DFT results

Compound	Space group	Case	Theory	Remark	Result
Zr3S	I-4	-	DFT-PBEsol	without LO-TO splitting	ω_max(Γ) 304 cm⁻¹
Hg3S2Te	Cc	(010) surface, 13.0 Å film	DFT-HSE06	-	VBM depth below vacuum 5.70 eV
Ta3Nb5	P4/mmm	(110) surface, 11.6 Å film	DFT-PBEsol	-	vacuum work function 4.68 eV
AlScO3 perovskite	-	As on the O site (site 1 of 2), 1 in 24	DFT-r2SCAN	-	total spin magnetic moment of the cell 1 μ_B; maximum local spin moment 0.360 μ_B
SnTi3	Pm-3m	Zn on the Sn site, 1 in 8	DFT-HSE06	-	DOS near EF (about ±0.4 eV) 0.908 states/eV per atom
Si4C3Ge	Pmm2	P on the C site (site 2 of 2), 1 in 12	DFT-PBEsol	-	DOS near EF (about ±0.4 eV) 0.158 states/eV per atom
Sn3SiS4Te4	P1	-	LAK	-	photon energy at which the absorption coefficient reaches 10 μm⁻¹ 2.226 eV; 589 nm reflectivity 27.70 %; 589 nm refractive index 3.167; extinction coefficient at 589 nm 0.397; 193 nm refractive index 1.933; extinction coefficient at 193 nm 1.873
SnInAu	Cm	Pb on the In site (site 2 of 4), 1 in 12	DFT-PBEsol	-	DOS near EF (about ±0.4 eV) 0.377 states/eV per atom
LaCo2P2	P4/nmm	(100) surface, 6.0 Å film	SOGGA	doubtful: it includes the strain energy of another functional's geometry	γ_surf 1.70 J m-2
PtZr6Sb2	P31m	As on the Sb site, 1 in 12	r2SCAN+SOC	-	substitution energy -0.55 eV
Cu7Ag2 (110)	I4/mmm	5.8 Å film	DFT-r2SCAN	-	average nearest-neighbour interatomic distance 2.475 Å; slab thickness between the outermost nuclei 4.099 Å; shortest interatomic distance 2.378 Å
AlNi2V (110)	P4/mmm	9.3 Å film	SG4	-	DOS near EF (about ±0.2 eV) 0.851 states/eV per atom